Computed values

compound, system, theory, remark, quadrupole coupling C_Q of ¹⁷O [MHz]
InGaZnO4 in a low-density amorphous state at 4.75 g/cm³, "O atom (bonded to 1 Ga and 2 Zn; 2.93 Å from the defect) at interstitial H (charge -1; as a hydroxyl; nearest metals Zn at 2.5 Å, Zn at 2.5 Å, Zn at 3.2 Å, Ga at 3.6 Å and In at 3.6 Å)", HSE06 on r2SCAN geometries, "such values missed their lab check; a learned potential made the glass; metals trap two of the electrons, and in HSE06 such forms are almost never as stable as charge +1", 5.76